Calculations on a sheet of α-SnO in P4/nmm (1 layer) with PBE+D3(BJ) yield a theoretical smallest direct gap of 3.173 eV. In the lab, bulk SnO (P4/nmm) shows a smallest direct gap of 2.27 eV. With LDA, we obtain for a B(Si) center (site 2 of 2) in ordered Sn0.25Si0.25Ge0.5 in R3m, rhombohedral (1 of 8 replaced) a density of states within about 0.4 eV of the Fermi level of 0.097 states/eV per atom. With MACE-MPA-0 (machine-learned potential), we obtain for ScHf4N5 in I4/m, tetragonal a shear modulus (Hill average) of 150.5 GPa, a Young's modulus (Hill average) of 381.0 GPa, an elastic constant C11 of 489.8 GPa, an elastic constant C12 of 170.6 GPa, an elastic constant C13 of 153.1 GPa and an elastic constant C33 of 508.9 GPa. Calculations on InCu3O2 in R-3m, rhombohedral with PBEsol yield a density of states within about 0.4 eV of the Fermi level of 0.083 states/eV per atom. Calculations on a (100) slab of PdSe2 (palladium diselenide) in Pa-3, cubic (9.3-Å-thick slab) with PET-OMat-S (machine-learned potential) yield a surface energy of 0.20 J/m². Calculations on a (0001)-oriented β-silicon nitride surface (5.8-Å-thick slab) with PBE+D3(BJ) (remark: doubtful: it includes the strain energy of another functional's geometry) yield a surface energy of 2.93 J/m². When Si3N4 (phase not stated) is measured, the mean surface energy is 1.8 J/m² (powder, clean, not oxidised). Calculations on a freestanding sheet of PAsO4 in Pnma, orthorhombic (layer count 2) with PBE+D3(BJ) yield an electron affinity of 4.56 eV. With PBEsol, we obtain for a (10-10)-oriented ordered Ge0.75Si0.25 surface in P6_3mc, hexagonal (10.3 Å thick hydrogen-passivated film) a distance between the film's outermost nuclei other than H of 9.127 Å and a shortest distance between two atoms other than H of 2.389 Å.